First-principles data

PdNiGeSi in Pmn21, #31, (010) facet, 10.9 Å thick film; PBE (remark: doubtful: it includes the strain energy of another functional's geometry); surface formation energy: 1.26 J/m²
rock-salt LiCl in Fm-3m, (110) surface, 3.6 Å film; PBE (remark: doubtful: it includes the strain energy of another functional's geometry); surface formation energy: 0.21 J/m²
ordered Zr0.5Ti0.5Si2 in P2/c, #13, (001) facet, 4.3 Å thick film; vdW-DF-C09 (remark: doubtful: it includes the strain energy of another functional's geometry); surface formation energy: 2.24 J/m²
BAlN2 in Pmn21, #31, (100) facet, 9.9 Å thick film; PBE (remark: doubtful: it includes the strain energy of another functional's geometry); surface formation energy: 0.71 J/m²
PtCoO2 in R-3m, (11-20) surface, 4.2 Å film; LDA (remark: doubtful: it includes the strain energy of another functional's geometry); surface formation energy: 2.24 J/m²
AgAl3 in R-3m, #166, (010) facet, 5.8 Å thick film; EAM (force field); surface formation energy: 1.07 J/m²
GeSi2C2Sn in P3m1, (11-20) surface, 3.5 Å film; PBEsol; surface formation energy: 0.82 J/m²
Y2Al3SnSi in Cm, #8, (010) facet, 8.2 Å thick film; r2SCAN (remark: doubtful: it includes the strain energy of another functional's geometry); surface formation energy: 1.13 J/m²